DFT results

GGA-PBE run on K2Te [Fm-3m], +1% biaxial strain in the (001) plane (remark: doubtful) finished: hole mass (harmonic mean over directions) = 2.422 m_e
mBJ run on YScInN₃ [P3m1] (remark: doubtful) finished: hole mass (harmonic mean over directions) = 0.496 m_e
GGA-PBEsol run on NaN₃ [R-3m], +3% uniaxial strain along [11-20] (remark: doubtful: the cells may differ in a second way, such as a distortion that only some of them made, so their differences needn't come from the stated change) finished: hole mass (harmonic mean over directions) = 2.513 m_e, energy relative to the unstrained cell = 0.514 meV/atom, uniaxial stress, positive in tension = 0.532 GPa
r²SCAN run on CdAl2S4 [Fd-3m], on the lattice of ZnAl2S4 finished: hole mass (harmonic mean over directions) = 0.464 m_e
GGA-PBE run on ordered AlP₀.₅As₀.₅ [P-4m2], +1% biaxial strain in the (001) plane finished: hole mass (harmonic mean over directions) = 0.276 m_e, energy relative to the unstrained cell = 1.616 meV/atom, mean in-plane stress, positive in tension = 1.153 GPa
LDA run on ordered Mg₀.₅Zn₀.₅O [P3m1] (remark: doubtful) finished: hole mass (harmonic mean over directions) = 0.753 m_e
RPBE run on cubic CdTe, +0.5% biaxial strain in the (001) plane finished: hole mass (harmonic mean over directions) = 0.162 m_e; vs lab value: unstrained CdTe (zincblende, F-43m): hole mass 0.75 m_e
GGA-PBE run on C [Fd-3m], -2% biaxial strain in the (001) plane finished: hole mass (harmonic mean over directions) = 0.334 m_e, energy relative to the unstrained cell = 17.02 meV/atom, mean in-plane stress, positive in tension = -24.70 GPa; vs lab value: C (diamond, Fd-3m): hole mass 1.1 m_e (single crystal, 1e+16 carriers per cm³, 300 K, type IIb, p-type, optical)
LDA run on MgZn₂S₃ [P3m1] finished: hole mass (harmonic mean over directions) = 0.414 m_e
GGA-PBEsol run on 2H-AlN, +2% biaxial strain in the (0001) plane, other dimensions held finished: hole mass (harmonic mean over directions) = 0.627 m_e, energy relative to the unstrained cell = 12.78 meV/atom, mean in-plane stress, positive in tension = 9.480 GPa
PBE+D3 run on c-BP finished: hole mass (harmonic mean over directions) = 0.286 m_e
LDA run on InAl3P4 [P-4m2] finished: hole mass (harmonic mean over directions) = 0.306 m_e